ThAu2Al2 (P4/nmm) by PBEsol+SOC -> superconducting pairing gap 0.018 meV, superconducting London penetration depth 56 nm, ξ 4700 nm, electronic heat capacity coefficient renormalised by electron-phonon coupling 7.1 mJ/(K² mol of formula units), spin-summed Fermi-level DOS 0.44 per eV per atom, plasma frequency ω_p 4.1 eV
MoRu7 intermetallic (P-6m2), at 300 K by r2SCAN -> frequency at which the normalised accumulated lattice thermal conductivity reaches 50% 144 1/cm, frequency at which the normalised accumulated lattice thermal conductivity reaches 90% 204 1/cm
DySr2SbO6 (P21/c) by r2SCAN -> static k value 16.8; vs lab value: DySr2SbO6 (tetragonal): static permittivity = 11.1 (at 1 MHz)
In2CuPS2 (I-4m2), holes by r2SCAN+SOC (remark: The undoped crystal's own electrons and holes change the coefficient by 10 μV/K or more up to 10¹⁸ per cm³ at 300 K, up to 10¹⁹ at 600 K and up to 10²⁰ at 900 K, and the second set's often at heavier doping and lower temperature too. Those values, of which some even have their sign reversed, hang on the gap, and on giving electrons and holes the same relaxation time. r2SCAN usually makes a gap too narrow. HSE06 gives these bands a gap of 0.97 eV) -> peak relaxation-time-normalized power factor at 300 K 13 ×10¹⁰ W/(m K² s), peak relaxation-time-normalized power factor at 600 K 33 ×10¹⁰ W/(m K² s), peak relaxation-time-normalized power factor at 900 K 50 ×10¹⁰ W/(m K² s)
Zr2Pt2AlBi intermetallic (I-42d), at 300 K by r2SCAN -> frequency ω at which the normalized cumulative κ_L of 100 nm grains reaches 50% 58 1/cm, frequency ω at which the normalized cumulative κ_L of 100 nm grains reaches 90% 108 1/cm
europium orthovanadate (EuVO4) (I41/amd) by r2SCAN -> Eu-projected mean phonon frequency 131 1/cm, V-projected mean phonon frequency 425 1/cm, O-projected mean phonon frequency 418 1/cm
VAs2O7 (P21) by r2SCAN+U and HSE06 (remark: signs depend on the cell's orientation) -> piezoelectric constant e14 0.04 C/m2, piezoelectric constant e16 0.20 C/m2, piezoelectric constant e21 -0.32 C/m2, piezoelectric constant e22 0.03 C/m2, piezoelectric constant e23 -0.25 C/m2, piezoelectric constant e25 -0.03 C/m2
VPt (P4/mmm) by r2SCAN -> highest lattice vibrational frequency 308 1/cm, phonon band centre 173 1/cm, Debye temperature from the first moment of the phonon density of states 331 K, largest gap in the phonon spectrum 0 1/cm, zero-point energy 32.1 meV per atom, constant-volume specific heat capacity at 298 K 0.190 J/g·K
LaFe2P2 (lanthanum iron phosphide) (I4/mmm) by r2SCAN -> α_a (300 K) 13.5 ×10⁻⁶ K⁻¹, α_b (300 K) 13.5 ×10⁻⁶ K⁻¹, linear thermal expansion coefficient along the c axis at 300 K 6.2 ×10⁻⁶ K⁻¹
zirconium titanate (ZrTiO4) (P21212) by r2SCAN -> elastic constant C11 310 GPa, elastic constant C12 178 GPa, elastic constant C13 181 GPa, elastic constant C22 338 GPa, elastic constant C23 124 GPa, elastic constant C33 286 GPa
FeAl3 (P42/mnm) by r2SCAN -> hole Fröhlich polaron binding energy 13 meV, Fröhlich binding energy for electrons 16 meV
AgSnF5 (silver tin fluoride) (C2/c) by r2SCAN -> d_NN(Sn–F) 1.94 angstrom, d_NN(Ag–F) 2.34 angstrom
ZnTi4N3 (zinc titanium nitride) (P63/mmc) by r2SCAN -> temperature coefficient of resistivity at 300 K 0.39 % per K, 77 K resistivity 10 μΩ-cm, electrical resistivity ρ at 300 K of a 8 nm wire oriented along the most favourable of the three axes 75 μΩ-cm, current-weighted MFP at 300 K 2.7 nm, Drude relaxation time at 300 K 7.5 fs, electron thermal conductivity k_e at 300 K (WF law) 11 W m⁻¹ K⁻¹
delafossite CuScO2 (R-3m), electrons by r2SCAN+SOC -> Seebeck coefficient α for a doping density of 1e+18/cm³ at 300 K -580 uV/K, Seebeck coefficient α for a doping density of 1e+19/cm³ at 300 K -383 uV/K, Seebeck coefficient α for a doping density of 1e+20/cm³ at 300 K -197 uV/K, Seebeck coefficient α for a doping density of 1e+21/cm³ at 300 K -71 uV/K
LaAuGe (lanthanum gold germanide) (P63mc) by r2SCAN -> plasma frequency ω_p 1.5 eV, r.m.s. band velocity at the Fermi level 0.32 ×10⁶ m/s, logarithmic moment ω_ln of the Eliashberg function 9.1 meV, coupling-weighted RMS phonon energy 12 meV, electron-phonon coupling constant λ times mean square phonon energy 36 meV², phonon energy at 50% of the integrated e-ph coupling strength λ 9.3 meV
Zr3GeO8 (I-42m) by r2SCAN -> highest electromechanical coupling k² in the thickness-shear mode 42.8 %, maximum effective transverse piezoelectric stress constant of a clamped thin film 3.98 C/m2, maximum energy harvesting figure of merit 56.5 GPa
Zr3GeO (Cmcm) by r2SCAN -> dω/dP of the highest-frequency phonon 6.0 cm-1/GPa, −d ln ω_max/d ln V 2.14, lowest mode Grüneisen parameter γ_i, excluding modes below 50 cm-1 0.9, bulk modulus B 157 GPa
NiHg4 intermetallic (Im-3m) by r2SCAN+SOC (remark: The undoped crystal's own electrons and holes change the coefficient by 10 μV/K or more up to 10²¹ per cm³ at 300 K, up to 10²¹ at 600 K and up to 10²¹ at 900 K, and the second set's often at heavier doping and lower temperature too. Those values hang on the overlap, and on giving electrons and holes the same relaxation time) -> intrinsic thermopower at 300 K 2 uV/K, intrinsic thermopower at 600 K 4 uV/K, intrinsic thermopower at 900 K 5 uV/K
BaLaGa3O7 (barium lanthanum gallium oxide) (Cmm2) by r2SCAN -> electron–LO-phonon coupling constant α_e 2.13, polaron binding energy for electrons 115 meV, conduction-band polaron mass 0.59 m_0, average LO phonon energy 53 meV
MnCaOSe (Cmc21), at 300 K by r2SCAN -> κ_L along a 4.5 W m⁻¹ K⁻¹, κ_L along b 3.1 W m⁻¹ K⁻¹, phonon thermal conductivity parallel to c 3.5 W m⁻¹ K⁻¹
Rb2Se3 (rubidium selenide) (Cmc21) by r2SCAN -> refractive index for polarisation parallel to the a-axis 2.575, refractive index for light polarized along the b axis 1.867, refractive index for light polarized along the c axis 2.265
Ru2SbAs3 (Pm), conduction electrons by HSE06+SOC -> (PF/τ)_max (600 K, abs(S) ≥ 100 μV/K) 26 ×10¹⁰ W/(m K² s)
PtSr8Si2O14 (C2) by r2SCAN -> ω_LO,max 978 1/cm
olivine FeMgSiO4, at 600 K by r2SCAN+U -> intragranular κ_lat along the a axis (grain size 100 nm) 1.9 W m⁻¹ K⁻¹, κ_L along b in a single 100 nm grain 4.0 W m⁻¹ K⁻¹, grain-interior phonon thermal conductivity parallel to c at 100 nm grain size 3.8 W m⁻¹ K⁻¹